Simulation summary

formula  symmetry  method  Drude plasma frequency [eV]  Fermi velocity v_F (rms) [×10⁵ m/s]  resistivity–mean free path product (ρλ) [×10⁻¹⁶ Ω m²]  minimum unscreened plasma frequency [eV]  ω_p,max [eV]  ρλ along the most favorable axis [×10⁻¹⁶ Ω m²]
Sc₃MnFe₈  R3m  r2SCAN  2.88  2.02  15.0  2.63  3.00  14.7
Ca2Pd7ZnP3  I-4m2  r2SCAN  3.14  4.43  23.7  1.19  3.76  16.8
Pt₄Zn₅Ga₂  P2/m  r2SCAN  5.67  8.88  14.2  5.45  5.87  12.6
HfZr₂Ni₃PdAs₄  Pm  r2SCAN  1.01  2.11  110  0.79  1.11  86.4
CaHfRu₆B₄  Pmmm  r2SCAN  3.95  3.66  13.4  2.90  5.30  8.48
Ti₂₀Si₁₂C  P2/m  r2SCAN  2.17  2.25  24.8  1.66  2.88  15.8
Cu₆AuZn  P6̄m2  r2SCAN  7.65  10.1  8.82  7.45  8.02  8.34
Ti12In3Sn  Pmmm  r2SCAN  2.66  2.34  17.4  2.55  2.73  16.4